Calculated properties

DFT (r2SCAN) run on La2AlRhO6 (R-3) finished: electronic permittivity by r2SCAN = 5.39
DFT (r2SCAN) run on rhombohedral MgSO4 (anhydrous magnesium sulfate) (R-3c, rhombohedral) finished: electronic permittivity by r2SCAN = 2.38
DFT (r2SCAN) run on cubic CdTe (cadmium(II) telluride) (Pa-3, cubic) finished: electronic permittivity by r2SCAN = 9.70; vs measured: CdTe (phase not stated): electronic permittivity 7.21 (refractive index extrapolated to long wavelength, prism minimum deviation)
DFT (r2SCAN) run on monoclinic ordered Sc2Te0.5S2.5 (C2, monoclinic) finished: electronic permittivity by r2SCAN = 8.39
DFT (r2SCAN) run on tetragonal Be2PoTe (P-4m2, tetragonal) finished: electronic permittivity by r2SCAN = 7.58
DFT (r2SCAN) run on monoclinic ordered BeSnAs0.5P1.5 (C2, monoclinic) finished: electronic permittivity by r2SCAN = 10.22
DFT (r2SCAN) run on trigonal Li3YB2N4 (P-3m1, trigonal) finished: electronic permittivity by r2SCAN = 3.96
DFT (r2SCAN) run on orthorhombic MgGa3GeN5 (Cmc21, orthorhombic) finished: electronic permittivity by r2SCAN = 5.21